We ran DFT-PBEsol on a single tungsten adatom on a pseudomorphic gold monolayer on tungsten (110) (remark: the same calculation in r2SCAN+rVV10 missed its lab check on metal adatoms; the adatom is metastable, as it's lower once it enters or rearranges the surface; functionals disagree on its spin; the added element's arrangement is assumed) and found that its adsorption energy from the free atom (negative if bound) is -4.057 eV.
We ran r²SCAN+rVV10 on a single rhodium adatom on rhodium (111) with indium on a quarter of the top-layer lattice sites (remark: this method missed its lab check on metal adatoms; the slab's magnetism may be an artefact; the added element's arrangement is assumed) and found that its adsorption energy from the free atom (negative if bound) is -4.227 eV.
When P_1 on monolayer MoS<sub>2</sub> is calculated with DFT-PBEsol (remark: not checked against measurements), the adsorption energy from the free atom (negative if bound) is -1.030 eV.
When an isolated Mo adatom on Co(0001) whose top layer contains Ru at a fraction of 1/4 is calculated with RPBE (remark: the same calculation in r2SCAN+rVV10 missed its lab check on metal adatoms; the added element's arrangement is assumed), the adsorption energy from the free atom (negative if bound) is -3.942 eV.
We ran RPBE on a single Mo adatom on Ru(0001), with a full layer of H in fcc hollows (remark: the same calculation in r2SCAN+rVV10 missed its lab check on metal adatoms; the adatom is metastable, as it's lower once it enters or rearranges the surface) and found that its adsorption energy from the free atom (negative if bound) is -2.555 eV.
We ran RPBE on an individual C atom on the (0001) surface of Ti (remark: not checked against measurements; the adatom is metastable, as it's lower once it enters or rearranges the surface) and found that its adsorption energy from the free atom (negative if bound) is -7.664 eV.
When an individual B atom on the (110) surface of Mo is calculated with r²SCAN+rVV10 (remark: not checked against measurements), the adsorption energy from the free atom (negative if bound) is -6.334 eV.
When a single Cu adatom on 1 ML pseudomorphic Cu/Ir(111) is calculated with RPBE (remark: the same calculation in r2SCAN+rVV10 missed its lab check on metal adatoms; the added element's arrangement is assumed), the adsorption energy from the free atom (negative if bound) is -2.509 eV.
When an individual Cu atom on the (0001) surface of Hf is calculated with DFT-PBEsol (remark: the same calculation in r2SCAN+rVV10 missed its lab check on metal adatoms), the adsorption energy from the free atom (negative if bound) is -3.954 eV.
When an individual Cu atom on the (111) surface of Pd is calculated with RPBE (remark: the same calculation in r2SCAN+rVV10 missed its lab check on metal adatoms; the slab's magnetism may be an artefact), the adsorption energy from the free atom (negative if bound) is -2.462 eV.
When atomic Nb on single-layer graphene (isolated adatom) is calculated with DFT-PBEsol (remark: the same calculation in r2SCAN+rVV10 missed its lab check on metal adatoms; functionals disagree on its spin), the adsorption energy from the free atom (negative if bound) is -1.994 eV.
When a single Mn adatom on bare tetragonal W2N(001), of the β-Mo2N type is calculated with r²SCAN+rVV10 (remark: this method missed its lab check on metal adatoms; the adatom is metastable, as it's lower once it enters or rearranges the surface; the slab's magnetism may be an artefact; the surface is metastable, as it has a lower form), the adsorption energy from the free atom (negative if bound) is -3.255 eV.
When a single Ge atom adsorbed on bare Si(100) in the p(2×2) asymmetric-dimer reconstruction is calculated with HSE06+D3(BJ)//r²SCAN+rVV10 (remark: not checked against measurements; probably depends on the cell's size; D3's coefficients switch near this geometry), the adsorption energy from the free atom (negative if bound) is -3.730 eV.
When a single Ru adatom on Ta(110) with Pd in a quarter of its top layer is calculated with RPBE (remark: the same calculation in r2SCAN+rVV10 missed its lab check on metal adatoms; the added element's arrangement is assumed), the adsorption energy from the free atom (negative if bound) is -5.844 eV.
We ran DFT-PBEsol on an isolated Mo adatom on Cu(111) whose top layer contains Sn at a fraction of 1/4 (remark: the same calculation in r2SCAN+rVV10 missed its lab check on metal adatoms; functionals disagree on its spin; the added element's arrangement is assumed) and found that its adsorption energy from the free atom (negative if bound) is -3.330 eV.
When a Ru monomer on bare InP(110) is calculated with HSE06+D3(BJ)//r²SCAN+rVV10 (remark: the same calculation in r2SCAN+rVV10 missed its lab check on metal adatoms; the adatom is metastable, as it's lower once it enters or rearranges the surface; it lies within the top layers, so is no ordinary adatom), the adsorption energy from the free atom (negative if bound) is -3.459 eV.
We ran r²SCAN+rVV10 on an isolated Al adatom on the clean (010) surface of NiSi (space group Pnma, shortest axis b) (remark: this method missed its lab check on metal adatoms; the thin slab distorts; the surface is metastable, as it has a lower form) and found that its adsorption energy from the free atom (negative if bound) is -4.513 eV.
We ran r²SCAN+rVV10 on a Rh monomer on bare MgO(100) (remark: this method missed its lab check on metal adatoms) and found that its adsorption energy from the free atom (negative if bound) is -1.516 eV.
We ran rev-vdW-DF2 on a single Mo adatom on monolayer MoSe2 (remark: the same calculation in r2SCAN+rVV10 missed its lab check on metal adatoms; functionals disagree on its spin) and found that its adsorption energy from the free atom (negative if bound) is -1.220 eV.
When an individual Ag atom on the (111) surface of Pt is calculated with DFT-PBEsol (remark: the same calculation in r2SCAN+rVV10 missed its lab check on metal adatoms), the adsorption energy from the free atom (negative if bound) is -2.894 eV.
When an isolated Au atom on TiN(111) capped with a complete layer of O on the lattice sites of the next N layer is calculated with r²SCAN+rVV10 (remark: this method missed its lab check on metal adatoms; the adatom is metastable, as it's lower once it enters or rearranges the surface; an idealized termination), the adsorption energy from the free atom (negative if bound) is -0.601 eV.
We ran DFT-PBEsol on a Ni monomer on bare AlN(10-10) (remark: the same calculation in r2SCAN+rVV10 missed its lab check on metal adatoms; functionals disagree on its spin) and found that its adsorption energy from the free atom (negative if bound) is -3.338 eV.
When a single Ag adatom on Ag(111) under 3% of biaxial tension is calculated with r²SCAN+rVV10 (remark: this method missed its lab check on metal adatoms), the adsorption energy from the free atom (negative if bound) is -2.413 eV.